Simulation summary

## Zr10In3Bi3 [P-62m], neutral interstitial nitrogen atom, 32-atom supercell
DFT-LDA results
density of states within about 0.4 eV of the Fermi level: 0.723 states/eV per atom

## W3ReSSe7 [Pm]
rVV10 results
density of states within about 0.4 eV of the Fermi level: 0.257 states/eV per atom
largest spin moment on one atom: 0.000 μB

## Ti2GaC MAX phase, tungsten substituting for gallium, sublattice concentration 1/8
DFT (PBEsol) results
density of states within about 0.4 eV of the Fermi level: 0.526 states/eV per atom

## Au3Ag7Sn [P3m1], neutral Ag vacancy (next to 7 Ag, 2 Au and 2 Sn), 33-atom cell
r2SCAN+SOC results
density of states within about 0.4 eV of the Fermi level: 0.282 states/eV per atom

## beta-MoB2, sodium substituting for molybdenum, sublattice concentration 1/8
r2SCAN meta-GGA results
density of states within about 0.4 eV of the Fermi level: 0.245 states/eV per atom

## Zr3IrN [Cmcm], hafnium substituting for zirconium (15-fold site), sublattice concentration 1/18
SG4 results
density of states within about 0.4 eV of the Fermi level: 0.603 states/eV per atom

## RhCu7 [Fm-3m], neutral H interstitial, 32-atom cell
r2SCAN meta-GGA results
density of states within about 0.4 eV of the Fermi level: 0.403 states/eV per atom

## La10Ge3As3 [P-62m]
SOGGA results
density of states within about 0.4 eV of the Fermi level: 1.019 states/eV per atom

## LaCoIn5 [P4/mmm], Mn substituting for Co, 1 in 4
r2SCAN meta-GGA results
remark: doubtful
density of states within about 0.4 eV of the Fermi level: 0.466 states/eV per atom
spin polarisation near the Fermi level: 4.26 %
net spin moment of the cell: 2.232 μB
largest spin moment on one atom: 3.764 μB

## IrCoCu2Al6 [P3m1], manganese substituting for iridium, sublattice concentration 1/4
SOGGA results
density of states within about 0.4 eV of the Fermi level: 0.380 states/eV per atom

## Y2AuIn8 [Cmmm]
HSE06 hybrid DFT results
density of states within about 0.4 eV of the Fermi level: 0.343 states/eV per atom

## Mo2CoAl9 [P1], neutral Al vacancy (site 2 of 5), 36-atom cell
r2SCAN+rVV10 results
density of states within about 0.4 eV of the Fermi level: 0.480 states/eV per atom

## cubic perovskite BaMoO3, cadmium substituting for molybdenum, sublattice concentration 1/8
HSE06 hybrid DFT results
density of states within about 0.4 eV of the Fermi level: 0.294 states/eV per atom

## NiAs-type MoN [P63/mmc]
v2-sregTM results
density of states within about 0.4 eV of the Fermi level: 0.485 states/eV per atom

## PtAu [P4/nmm], neutral gold-on-platinum antisite, 36-atom supercell
DFT (PBEsol) results
density of states within about 0.4 eV of the Fermi level: 0.813 states/eV per atom

## CuMn2GeO6 [R3]
r2SCAN meta-GGA results
density of states within about 0.4 eV of the Fermi level: 0.396 states/eV per atom
spin polarisation near the Fermi level: 99.63 %
largest spin moment on one atom: 4.081 μB

## InAl5 [P4/mmm], Si substituting for Al (site 1 of 3), 1 in 20
HSE06 hybrid DFT results
density of states within about 0.4 eV of the Fermi level: 0.352 states/eV per atom

## Y2Ni3IrGe4 [P-4m2], neutral nickel vacancy (4-fold site), 30-atom supercell
r2SCAN meta-GGA results
density of states within about 0.4 eV of the Fermi level: 0.441 states/eV per atom

## Sc3Pd2NiSn3 [P-62m], neutral scandium vacancy, 27-atom supercell
BEEF-vdW results
density of states within about 0.4 eV of the Fermi level: 0.465 states/eV per atom

## Y2Pd6PS7 [R3], far pair
optB88-vdW results
density of states within about 0.4 eV of the Fermi level: 0.254 states/eV per atom

## SrNi2Sb2 [P4/nmm], neutral strontium vacancy, 30-atom supercell
r2SCAN+rVV10 results
density of states within about 0.4 eV of the Fermi level: 0.594 states/eV per atom

## NbS [P-6m2], iron substituting for niobium, with 25% iron
LDA+SOC results
density of states within about 0.4 eV of the Fermi level: 0.653 states/eV per atom
net spin moment of the cell: 0.000 μB
largest spin moment on one atom: 0.000 μB

## InAlPSb [P21/m], neutral indium-on-aluminum antisite, 32-atom supercell
HSE06 hybrid DFT results
density of states within about 0.4 eV of the Fermi level: 0.227 states/eV per atom

## LuNiIn2 [Cmcm]
SOGGA results
density of states within about 0.4 eV of the Fermi level: 0.423 states/eV per atom